{"compound": "Hf2SnSiO8", "space_group": "P-1", "method": "MACE-MPA-0 (machine-learned potential)", "remark": "doubtful: the cell and its end members may not have kept one structure", "alloy formation enthalpy from the R-3 parent compounds Sn3SiO8 and Hf3SiO8 [meV/atom]": 6.389}